First-principles data

Within PBEsol, a neutral oxygen monovacancy (site 1 of 5) in SiO₂ [C2, No. 5] (24-atom cell, O-rich) (remark: doubtful) is found to have a defect formation enthalpy ΔH_f of 5.62 eV.
A neutral hafnium monovacancy (site 1 of 2) in ordered HfGe₀.₅Si₀.₅O₄ [I4̄m2, No. 119] (36-atom cell, from the pure elements) was studied in rSCAN (remark: doubtful: it includes the strain energy of another functional's geometry), where its defect formation enthalpy ΔH_f equals 19.86 eV.
Within revTPSS, a neutral zinc-on-tellurium antisite in ZnCd₂Se₂Te [P3m1, No. 156] (24-atom cell, from the pure elements) (remark: doubtful: it includes the strain energy of another functional's geometry) is found to have a defect formation enthalpy ΔH_f of 3.53 eV.
Within PET-MAD-S 1.6 (machine-learned potential), a neutral zinc monovacancy (4-fold site) in CaZn₂AsBi [P3m1, No. 156] (30-atom cell, from the pure elements) is found to have a defect formation enthalpy ΔH_f of 0.59 eV.
A neutral barium monovacancy (6-fold site) in Ba₃TiMoO₈ [R3m, No. 160] (26-atom cell, from the pure elements) was studied in PBE (remark: doubtful: it includes the strain energy of another functional's geometry), where its defect formation enthalpy ΔH_f equals 9.45 eV.
Within PBE, a neutral Ni vacancy in nickeline (NiAs) [P63/mmc] (32-atom cell, Ni-rich) is found to have a defect formation enthalpy ΔH_f of 0.72 eV.
Within WC, a neutral selenium monovacancy (next to 3 Fe and 3 Mn) in Mn₂FeSSe₂ [P3m1, No. 156] (24-atom cell, from the pure elements) (remark: doubtful: it includes the strain energy of another functional's geometry) is found to have a defect formation enthalpy ΔH_f of 2.14 eV.
Within r2SCAN, a neutral phosphorus monovacancy (next to 1 Al, 1 Ga and 2 In) in InGaAlP₃ [Cm, No. 8] (under +1.6% of biaxial strain in the (100) plane (on the ordered crystal's own axes), 36-atom cell, from the pure elements) (remark: doubtful: it includes the strain energy of another functional's geometry) is found to have a defect formation enthalpy ΔH_f of 3.41 eV.